First-principles data

Q: What does r2SCAN with HSE06's opening give for amorphous SiO2/largely crystalline HfO2 with a mixed oxide layer of 75% B and 25% Ag (remark: a learned potential made the glass)?
A: The calculated VBM-to-CBM gap of the slab is 4.344 eV.